DFT results

InGaZnO₄ in the amorphous state, O atom (bonded to 2 Ga and 2 Zn at 1.87 to 2.24 Å), defect-free, quenched sample 6; r2SCAN with semicore states (remark: such values missed their lab check; a learned potential made the glass); oxygen-17 quadrupolar coupling C_Q: -2.94 MHz